[r²SCAN + SOC] AsSe2 in C2/m, electrons (remark: The undoped crystal's own electrons and holes change the coefficient by 10 μV/K or more up to 10¹⁹ per cm³ at 900 K, and the second set's often at heavier doping and lower temperature too. Those values hang on the gap, and on giving electrons and holes the same relaxation time. r2SCAN usually makes a gap too narrow. HSE06 gives these bands a gap of 1.08 eV): maximum power factor divided by relaxation time at room temperature = 5.9 ×10¹⁰ W/(m K² s), maximum power factor divided by relaxation time at 600 K = 19 ×10¹⁰ W/(m K² s), maximum power factor divided by relaxation time at 900 K = 36 ×10¹⁰ W/(m K² s)
[r²SCAN + SOC] AlSiO3 in P-31m, p-type conduction: max. power factor/τ (Seebeck magnitude ≥ 100 μV/K, T = 300 K) = 6.5 ×10¹⁰ W/(m K² s)